{"compound": "H4CrO2Cl2", "space_group": "C2/m", "system": "120° spin spiral", "method": "DFT-PBEsol", "mean nearest-neighbour distance [Å]": 1.349}
{"compound": "NiAs-type AlP", "system": "ε_biax = -2.25% in the (11-20) plane, all other strains zero", "method": "DFT-r2SCAN", "mean nearest-neighbour distance [Å]": 2.468, "shortest P–neighbor distance in the first coordination shell [Å]": 2.468, "largest P–ligand distance in the first coordination shell [Å]": 2.489}
{"compound": "Pt5Ni4Co", "space_group": "P4/mmm", "system": "shear strain of +1.8% between the [110] and [001] directions", "method": "DFT-PBEsol", "mean nearest-neighbour distance [Å]": 2.582, "shortest Pt–neighbor distance in the first coordination shell [Å]": 2.578, "largest Pt–ligand distance in the first coordination shell [Å]": 2.673}
{"compound": "Cs3KAg2As2", "space_group": "Pm", "system": "lattice parameters set to Cs3KAg2P2 values", "method": "DFT-HSE06", "mean nearest-neighbour distance [Å]": 3.071, "mean distance d_avg of the 2 nearest atoms from the As site [Å]": 2.535}
{"compound": "ScAuHg", "space_group": "P4/mmm", "system": "lattice parameters set to ScAuAg values", "method": "DFT-r2SCAN", "mean nearest-neighbour distance [Å]": 2.880, "mean distance d_avg of the 10 nearest atoms from the Hg site [Å]": 2.925}
{"compound": "Hf2ZrSiO8", "space_group": "Pm", "system": "lattice parameters set to Hf2ZrTiO8 values", "method": "DFT-PBEsol", "mean nearest-neighbour distance [Å]": 1.895, "mean distance d_avg of the 5 nearest atoms from the Si site [Å]": 1.815}
{"compound": "Co2PtIr2Al3", "space_group": "Pmm2", "system": "on the lattice of Co2PtNi2Al3", "method": "DFT-PBEsol", "mean nearest-neighbour distance [Å]": 2.406, "mean distance d_avg of the 12 nearest atoms from the Ir site [Å]": 2.605}
{"compound": "Sr2HfTiO6", "space_group": "I4/m", "system": "shear strain of +4.5% between the [001] and [110] directions", "method": "DFT-HSE06", "mean nearest-neighbour distance [Å]": 2.097, "shortest Sr–neighbor distance in the first coordination shell [Å]": 2.598, "largest Sr–ligand distance in the first coordination shell [Å]": 3.185}
{"compound": "FePd2Zn", "space_group": "I4/mmm", "system": "udud magnetic order", "method": "DFT-PBEsol", "mean nearest-neighbour distance [Å]": 2.635}
{"compound": "MnCoNi2", "space_group": "Pmmm", "system": "ε_biax = +1.5% in the (001) plane, all other strains zero", "method": "DFT-PBEsol", "mean nearest-neighbour distance [Å]": 2.442, "shortest Ni–neighbor distance in the first coordination shell [Å]": 2.414, "largest Ni–ligand distance in the first coordination shell [Å]": 2.526}
{"compound": "Pb2SnO4", "space_group": "I4/mmm", "system": "lattice parameters set to Ba2SnO4 values", "method": "DFT-HSE06", "mean nearest-neighbour distance [Å]": 2.222, "mean distance d_avg of the 9 nearest atoms from the Pb site [Å]": 2.864}
{"compound": "γ′-TaCo3", "system": "+3% [111] uniaxial strain, lateral dimensions fixed", "method": "DFT-r2SCAN", "mean nearest-neighbour distance [Å]": 2.547, "shortest Ta–neighbor distance in the first coordination shell [Å]": 2.547, "largest Ta–ligand distance in the first coordination shell [Å]": 2.599}
{"compound": "LuPdAl", "space_group": "Pnma", "system": "+3% [001] uniaxial strain, lateral dimensions fixed", "method": "DFT-r2SCAN", "mean nearest-neighbour distance [Å]": 2.678, "shortest Pd–neighbor distance in the first coordination shell [Å]": 2.588, "largest Pd–ligand distance in the first coordination shell [Å]": 3.007}
{"compound": "Mg2CdZnO4", "space_group": "Pm", "system": "+1.6% [100] uniaxial strain, lateral dimensions fixed", "method": "DFT-PBEsol", "mean nearest-neighbour distance [Å]": 2.000, "shortest Mg–neighbor distance in the first coordination shell [Å]": 1.940, "largest Mg–ligand distance in the first coordination shell [Å]": 2.034}
{"compound": "Sr2CoB2O6", "space_group": "C2/m", "system": "ε_biax = +3% in the (001) plane, all other strains zero", "method": "DFT-PBEsol", "mean nearest-neighbour distance [Å]": 1.679, "shortest B–neighbor distance in the first coordination shell [Å]": 1.379, "largest B–ligand distance in the first coordination shell [Å]": 1.408}
{"compound": "Mo5CuAl4", "space_group": "P4/mmm", "system": "lattice parameters set to Ti5CuAl4 values", "method": "DFT-r2SCAN", "mean nearest-neighbour distance [Å]": 2.777, "mean distance d_avg of the 12 nearest atoms from the Mo site [Å]": 2.808}